DFT results

Boltzmann transport with scattering in proportion to the density of states (r²SCAN's bands fitted to HSE06's, with spin-orbit coupling) gives monoclinic Au2SbAsTe2 in P2_1/c (temperature: 600, bands: hse06) a S (undoped, T = 600 K, τ⁻¹ ∝ DOS) of -281 uV/K.

Boltzmann equation in r²SCAN predicts that rhombohedral Ca3As2O6 in R-3 has a ratio of coherence conductivity κ_c to total lattice thermal conductivity κ_L at 300 K (BTE with the r2SCAN functional) of 9.43 %, a max/min LTC anisotropy at 300 K (DFT-r2SCAN + BTE) of 1.20, a minimum principal component of κ_ph(300 K) from the BTE at the r²SCAN level of 3.74 W m-1 K-1, a mode-averaged phonon linewidth normalized by frequency at 300 K with the r2SCAN meta-GGA of 2.5 % and an average κ_L at 300 K (BTE, r2SCAN) of 4.25 W m-1 K-1.

r²SCANh gives rhombohedral BaPbTi2O6 in R3m a calculated band gap of 3.59 eV.

DFT (r2SCAN) predicts that the B1 cadmium sulfide (100) surface has a surface formation energy of 0.37 J m⁻².